Meep, on r2SCAN predicts that B2 PdBe has a wire-grid extinction ratio at 365 nm of 21.8 dB and a wire-grid transmittance at 365 nm of 64 %.

Meep, on r2SCAN+U with the gap of HSE06 predicts that CrTi2O5 (space group P-1) has a wire-grid extinction ratio at 365 nm of 2.2 dB and a wire-grid transmittance at 365 nm of 91 %.

Meep, on r2SCAN predicts that HfTi2N (space group Cmmm) has a wire-grid extinction ratio at 365 nm of 23.5 dB and a wire-grid transmittance at 365 nm of 65 %.

Meep, on PBEsol gives Co3Pd4 (space group C2/m) (gap: HSE06, wavelength: 365, period: 100, width: 30, height: 150) a wire-grid extinction ratio at 365 nm of 26.3 dB and a wire-grid transmittance at 365 nm of 70 %.